Compound  Case  Theory  Remark  Result
reaction Rh(acac)(CO)2* → Rh(CO)2* + acac* on Rh(111) precovered with 10.2 H per nm²  1.57 nm² cell, acac: acetylacetonate  harmonic transition-state theory on RPBE//rev-vdW-DF2  the barrier may be too high, as the path starts above the reactants' lowest state; may be too fast, as any rise to the separated fragments isn't counted  log10 of the forward rate constant in s⁻¹ at 200 °C -2.8; log10 of the forward rate constant in s⁻¹ at 300 °C 0.0; log10 of the forward rate constant in s⁻¹ at 400 °C 1.9; log10 of the probability of reaction per impinging gas molecule at 300 °C, provided the layer does not block it -16.3
the reaction MoO(NH3)Cl4* → MoO(NH3)Cl3* + Cl* on Mo/N-terminated β-Mo2N(001)  -  harmonic transition-state theory on r2SCAN+rVV10//rev-vdW-DF2  the same calculation in rev-vdW-DF2 missed its lab check on barriers  log10 of the forward rate constant in s⁻¹ at 200 °C 8.2; log10 of the forward rate constant in s⁻¹ at 300 °C 8.8; log10 of the forward rate constant in s⁻¹ at 400 °C 9.3; 300 °C reverse rate constant per site at unit coverages, log10(k/s⁻¹) -12.9
dissociation of adsorbed AlH3I into AlH2I* and H* on Al-terminated θ-CuAl2(001)  -  harmonic transition-state theory on optB88-vdW//rev-vdW-DF2  the same calculation in rev-vdW-DF2 missed its lab check on barriers  log10 of the forward rate constant in s⁻¹ at 200 °C 7.4; log10 of the forward rate constant in s⁻¹ at 300 °C 8.5; log10 of the forward rate constant in s⁻¹ at 400 °C 9.3; 300 °C reverse rate constant per site at unit coverages, log10(k/s⁻¹) 10.3
the reaction H2O* + Cl* → HCl* + OH* on Al/Ir-terminated IrAl(110)  -  harmonic transition-state theory on r2SCAN+rVV10//rev-vdW-DF2  the same calculation in rev-vdW-DF2 missed its lab check on barriers; no saddle, and the path may rise further  log₁₀(k1/s⁻¹), forward step, per site with θ = 1 for each adsorbed reactant, T = 200 °C 3.1; log₁₀(k1/s⁻¹), forward step, per site with θ = 1 for each adsorbed reactant, T = 300 °C 4.6; log₁₀(k1/s⁻¹), forward step, per site with θ = 1 for each adsorbed reactant, T = 400 °C 5.6; 300 °C reverse rate constant per site at unit coverages, log10(k/s⁻¹) 10.7
reaction Ni(CH3NC(CH3)NCH2)(Me-amd)* → Ni(Me-amd)* + CH3NC(CH3)NCH2* on Ni-terminated δ-Ni2Si(100) (axes b < a < c)  Me-amd: N,N'-dimethylacetamidinate  harmonic transition-state theory on r2SCAN+rVV10//rev-vdW-DF2  the same calculation in rev-vdW-DF2 missed its lab check on barriers  log10 of the forward rate constant in s⁻¹ at 200 °C 8.7; log10 of the forward rate constant in s⁻¹ at 300 °C 9.5; log10 of the forward rate constant in s⁻¹ at 400 °C 10.1; 300 °C reverse rate constant per site at unit coverages, log10(k/s⁻¹) 6.6
dissociation of adsorbed CH3CH2CH2 into adsorbed CH3CHCH2 and H on Cu(111)  -  harmonic transition-state theory on rev-vdW-DF2  this method missed its lab check on barriers  log10 of the forward rate constant in s⁻¹ at 200 °C 7.2; log10 of the forward rate constant in s⁻¹ at 300 °C 8.2; log10 of the forward rate constant in s⁻¹ at 400 °C 8.8; 300 °C reverse rate constant per site at unit coverages, log10(k/s⁻¹) 7.3
the reaction N2* → 2 N* on Si-terminated hexagonal MoSi2(10-11)  -  harmonic transition-state theory on r2SCAN+rVV10//rev-vdW-DF2  the same calculation in rev-vdW-DF2 missed its lab check on barriers; the surface itself rearranges  log10 of the forward rate constant in s⁻¹ at 200 °C 5.0; log10 of the forward rate constant in s⁻¹ at 300 °C 6.3; log10 of the forward rate constant in s⁻¹ at 400 °C 7.2
the reaction CNH* → NH* + C* on Si-terminated Mo3Si(110)  -  harmonic transition-state theory on rev-vdW-DF2  this method missed its lab check on barriers  log10 of the forward rate constant in s⁻¹ at 200 °C -0.7; log10 of the forward rate constant in s⁻¹ at 300 °C 1.3; log10 of the forward rate constant in s⁻¹ at 400 °C 2.7; 300 °C reverse rate constant per site at unit coverages, log10(k/s⁻¹) 2.8
SiF4_ad → SiF3_ad + F_ad on IrSi (011) (Si-terminated, axes b < a < c)  -  harmonic transition-state theory on RPBE//rev-vdW-DF2  the reactant is unbound in this method, so this means little  log10 of the forward rate constant in s⁻¹ at 200 °C 2.3; log10 of the forward rate constant in s⁻¹ at 300 °C 3.9; log10 of the forward rate constant in s⁻¹ at 400 °C 5.1
reaction Ru(chd)(CO)3* → Ru(cyclo[CH2CHCHCHCHCH])(CO)3* + H* on Ru(0001)  chd: 1,3-cyclohexadiene  harmonic transition-state theory on optB88-vdW//rev-vdW-DF2  the same calculation in rev-vdW-DF2 missed its lab check on barriers  log10 of the forward rate constant in s⁻¹ at 200 °C 9.7; log10 of the forward rate constant in s⁻¹ at 300 °C 10.5; log10 of the forward rate constant in s⁻¹ at 400 °C 11.0; 300 °C reverse rate constant per site at unit coverages, log10(k/s⁻¹) 5.3; common logarithm of the reaction probability per molecule striking the surface from the gas at 300 °C 0.0
elementary step RuH(PF3)4* + * → Ru(PF3)4* + H* on RuAl(100) with Al termination  -  harmonic transition-state theory on rev-vdW-DF2  this method missed its lab check on barriers; only an estimate, as no saddle converged  log10 of the forward rate constant in s⁻¹ at 200 °C 11.9; log10 of the forward rate constant in s⁻¹ at 300 °C 12.0; log10 of the forward rate constant in s⁻¹ at 400 °C 12.2; 300 °C reverse rate constant per site at unit coverages, log10(k/s⁻¹) 7.5
the reaction CH2CHCH2* + O* → CH2CCH2* + OH* on Ir(111)  -  harmonic transition-state theory on optB88-vdW//rev-vdW-DF2  the same calculation in rev-vdW-DF2 missed its lab check on barriers  log₁₀(k1/s⁻¹), forward step, per site with θ = 1 for each adsorbed reactant, T = 200 °C -1.8; log₁₀(k1/s⁻¹), forward step, per site with θ = 1 for each adsorbed reactant, T = 300 °C 0.8; log₁₀(k1/s⁻¹), forward step, per site with θ = 1 for each adsorbed reactant, T = 400 °C 2.5; 300 °C reverse rate constant per site at unit coverages, log10(k/s⁻¹) 3.1
HCl(a) → Cl(a) + H(a) dissociation step on the Al-terminated Al3Ti(110) facet  -  harmonic transition-state theory on r2SCAN+rVV10//rev-vdW-DF2  the same calculation in rev-vdW-DF2 missed its lab check on barriers  log10 of the forward rate constant in s⁻¹ at 200 °C 10.7; log10 of the forward rate constant in s⁻¹ at 300 °C 10.9; log10 of the forward rate constant in s⁻¹ at 400 °C 11.0; 300 °C reverse rate constant per site at unit coverages, log10(k/s⁻¹) 0.0; common logarithm of the reaction probability per molecule striking the surface from the gas at 300 °C -0.9
reaction HCl* → Cl* + H* on Si-terminated C54-TiSi2(111)  -  harmonic transition-state theory on r2SCAN+rVV10//rev-vdW-DF2  the same calculation in rev-vdW-DF2 missed its lab check on barriers  log10 of the forward rate constant in s⁻¹ at 200 °C 11.3; log10 of the forward rate constant in s⁻¹ at 300 °C 11.3; log10 of the forward rate constant in s⁻¹ at 400 °C 11.3; 300 °C reverse rate constant per site at unit coverages, log10(k/s⁻¹) 2.8; common logarithm of the reaction probability per molecule striking the surface from the gas at 300 °C -0.9
dissociation of adsorbed CH3N(C)CH2CNCH2 into adsorbed CH3N(C)CH2CNCH and H on Ni(111)  -  harmonic transition-state theory on r2SCAN+rVV10//rev-vdW-DF2  the same calculation in rev-vdW-DF2 missed its lab check on barriers  log10 of the forward rate constant in s⁻¹ at 200 °C 10.1; log10 of the forward rate constant in s⁻¹ at 300 °C 10.7; log10 of the forward rate constant in s⁻¹ at 400 °C 11.2; 300 °C reverse rate constant per site at unit coverages, log10(k/s⁻¹) 8.0
reaction Al(C2H5)(MeCp)* → Al(C2H5)* + (MeCp)* on Al/Sc-terminated Al3Sc(111)  -  harmonic transition-state theory on RPBE//rev-vdW-DF2  -  log10 of the forward rate constant in s⁻¹ at 200 °C 11.6; log10 of the forward rate constant in s⁻¹ at 300 °C 11.7; log10 of the forward rate constant in s⁻¹ at 400 °C 11.8; 300 °C reverse rate constant per site at unit coverages, log10(k/s⁻¹) 4.0
dissociation of Al(CH3CH(CH2)CH3)2(Cp)* into Al(CH3CH(CH2)CH3)(Cp)* and CH3CH(CH2)CH3* on Al/Rh-terminated RhAl(110)  -  harmonic transition-state theory on RPBE//rev-vdW-DF2  -  log10 of the forward rate constant in s⁻¹ at 200 °C 8.1; log10 of the forward rate constant in s⁻¹ at 300 °C 8.8; log10 of the forward rate constant in s⁻¹ at 400 °C 9.3; 300 °C reverse rate constant per site at unit coverages, log10(k/s⁻¹) 5.0; common logarithm of the reaction probability per molecule striking the surface from the gas at 300 °C -10.5
elementary step CHNH* + * → HCN* + H* on TaSi2(10-12) with Si termination  -  harmonic transition-state theory on r2SCAN+rVV10//rev-vdW-DF2  the same calculation in rev-vdW-DF2 missed its lab check on barriers; the surface itself rearranges  log10 of the forward rate constant in s⁻¹ at 200 °C 2.8; log10 of the forward rate constant in s⁻¹ at 300 °C 4.7; log10 of the forward rate constant in s⁻¹ at 400 °C 6.0; 300 °C reverse rate constant per site at unit coverages, log10(k/s⁻¹) 2.8
the reaction Al(CH3)I* → Al(CH3)* + I* on Mo(110)  -  harmonic transition-state theory on optB88-vdW//rev-vdW-DF2  the same calculation in rev-vdW-DF2 missed its lab check on barriers; an adsorbate has partly split; a pose with a barely broken bond is lower; an earlier saddle may be higher  log10 of the forward rate constant in s⁻¹ at 200 °C 13.0; log10 of the forward rate constant in s⁻¹ at 300 °C 13.0; log10 of the forward rate constant in s⁻¹ at 400 °C 12.9
the reaction tmeda* → CH3N(CH2)CH2CH2N(CH3)CH3* + H* on Al/Co-terminated CoAl(110)  tmeda: tetramethylethylenediamine  harmonic transition-state theory on r2SCAN+rVV10//rev-vdW-DF2  the same calculation in rev-vdW-DF2 missed its lab check on barriers; the slab's lower magnetic state isn't used  log10 of the forward rate constant in s⁻¹ at 200 °C 8.3; log10 of the forward rate constant in s⁻¹ at 300 °C 9.1; log10 of the forward rate constant in s⁻¹ at 400 °C 9.7; 300 °C reverse rate constant per site at unit coverages, log10(k/s⁻¹) 0.2; common logarithm of the reaction probability per molecule striking the surface from the gas at 300 °C 0.0
reaction Al(C2H5)2(EtCp)* → Al(C2H5)2* + (EtCp)* on Al/Ni-terminated NiAl(110)  -  harmonic transition-state theory on r2SCAN+rVV10//rev-vdW-DF2  the same calculation in rev-vdW-DF2 missed its lab check on barriers; a bond is so stretched that an adsorbate may be little more than its pieces; only an estimate, as no saddle converged  log10 of the forward rate constant in s⁻¹ at 200 °C 8.7; log10 of the forward rate constant in s⁻¹ at 300 °C 9.5; log10 of the forward rate constant in s⁻¹ at 400 °C 10.0
the reaction cyclo[CH2CH2CH2CH2CH]* → cyclo[CH2CH2CH2CHCH]* + H* on N/Ti-terminated TiN(100)  -  harmonic transition-state theory on optB88-vdW//rev-vdW-DF2  the same calculation in rev-vdW-DF2 missed its lab check on barriers  log10 of the forward rate constant in s⁻¹ at 200 °C 3.0; log10 of the forward rate constant in s⁻¹ at 300 °C 4.9; log10 of the forward rate constant in s⁻¹ at 400 °C 6.2; 300 °C reverse rate constant per site at unit coverages, log10(k/s⁻¹) 8.2
the reaction COH* → CO* + H* on Si-terminated CoSi2(111)  -  harmonic transition-state theory on RPBE//rev-vdW-DF2  -  log10 of the forward rate constant in s⁻¹ at 200 °C 8.2; log10 of the forward rate constant in s⁻¹ at 300 °C 9.0; log10 of the forward rate constant in s⁻¹ at 400 °C 9.6; 300 °C reverse rate constant per site at unit coverages, log10(k/s⁻¹) -5.1
elementary step Al(C2H5)I2* + * → Al(C2H5)I* + I* on Al3Ta(110) with Al termination  -  harmonic transition-state theory on optB88-vdW//rev-vdW-DF2  the same calculation in rev-vdW-DF2 missed its lab check on barriers  log10 of the forward rate constant in s⁻¹ at 200 °C 9.7; log10 of the forward rate constant in s⁻¹ at 300 °C 10.2; log10 of the forward rate constant in s⁻¹ at 400 °C 10.6; 300 °C reverse rate constant per site at unit coverages, log10(k/s⁻¹) 11.9; common logarithm of the reaction probability per molecule striking the surface from the gas at 300 °C 0.0
dissociation of adsorbed CH2OH into adsorbed CHOH and H on Co(0001)  -  harmonic transition-state theory on r2SCAN+rVV10//rev-vdW-DF2  the same calculation in rev-vdW-DF2 missed its lab check on barriers  log10 of the forward rate constant in s⁻¹ at 200 °C 8.3; log10 of the forward rate constant in s⁻¹ at 300 °C 9.2; log10 of the forward rate constant in s⁻¹ at 400 °C 9.8; 300 °C reverse rate constant per site at unit coverages, log10(k/s⁻¹) 7.6
reaction TaCp(NH)(CO)* → TaCpN(CO)* + H* on N-terminated ε-TaN(10-11)  -  harmonic transition-state theory on r2SCAN+rVV10//rev-vdW-DF2  the same calculation in rev-vdW-DF2 missed its lab check on barriers  log10 of the forward rate constant in s⁻¹ at 200 °C 1.2; log10 of the forward rate constant in s⁻¹ at 300 °C 3.3; log10 of the forward rate constant in s⁻¹ at 400 °C 4.8; 300 °C reverse rate constant per site at unit coverages, log10(k/s⁻¹) -0.4
dissociation of adsorbed WO2Br into adsorbed WO2 and Br on W(110)  -  harmonic transition-state theory on optB88-vdW//rev-vdW-DF2  the same calculation in rev-vdW-DF2 missed its lab check on barriers; an earlier saddle may be higher  log10 of the forward rate constant in s⁻¹ at 200 °C 8.7; log10 of the forward rate constant in s⁻¹ at 300 °C 9.3; log10 of the forward rate constant in s⁻¹ at 400 °C 9.7; 300 °C reverse rate constant per site at unit coverages, log10(k/s⁻¹) 3.9
reaction ZrCp2* → Zr(Cp)* + (Cp)* on Si-terminated ZrSi2(021) (axes c < a < b)  -  harmonic transition-state theory on optB88-vdW//rev-vdW-DF2  the same calculation in rev-vdW-DF2 missed its lab check on barriers; DFT didn't follow the whole path  log10 of the forward rate constant in s⁻¹ at 200 °C 1.0; log10 of the forward rate constant in s⁻¹ at 300 °C 3.2; log10 of the forward rate constant in s⁻¹ at 400 °C 4.8; 300 °C reverse rate constant per site at unit coverages, log10(k/s⁻¹) 0.9
elementary step CH3CHCH2* + * → CH2CHCH2* + H* on NiSi2(111) with Si termination  -  harmonic transition-state theory on optB88-vdW//rev-vdW-DF2  the same calculation in rev-vdW-DF2 missed its lab check on barriers  log10 of the forward rate constant in s⁻¹ at 200 °C 5.3; log10 of the forward rate constant in s⁻¹ at 300 °C 6.7; log10 of the forward rate constant in s⁻¹ at 400 °C 7.8; 300 °C reverse rate constant per site at unit coverages, log10(k/s⁻¹) 7.8; common logarithm of the reaction probability per molecule striking the surface from the gas at 300 °C -2.0
the reaction Ti(cyclo[CCHCHCHCH])(N(CH3)2)3* → Ti(N(CH3)2)3* + cyclo[CCHCHCHCH]* on Si-terminated TiSi(210) (axes b < c < a)  -  harmonic transition-state theory on optB88-vdW//rev-vdW-DF2  the same calculation in rev-vdW-DF2 missed its lab check on barriers  log10 of the forward rate constant in s⁻¹ at 200 °C 1.9; log10 of the forward rate constant in s⁻¹ at 300 °C 3.7; log10 of the forward rate constant in s⁻¹ at 400 °C 4.9; 300 °C reverse rate constant per site at unit coverages, log10(k/s⁻¹) -0.2
reaction NH3* + Cl* → NH2* + HCl* on Al-terminated γ-TiAl(110)  -  harmonic transition-state theory on optB88-vdW//rev-vdW-DF2  the same calculation in rev-vdW-DF2 missed its lab check on barriers; a lower minimum lies just before the saddle  log₁₀(k1/s⁻¹), forward step, per site with θ = 1 for each adsorbed reactant, T = 200 °C -1.5; log₁₀(k1/s⁻¹), forward step, per site with θ = 1 for each adsorbed reactant, T = 300 °C 0.8; log₁₀(k1/s⁻¹), forward step, per site with θ = 1 for each adsorbed reactant, T = 400 °C 2.5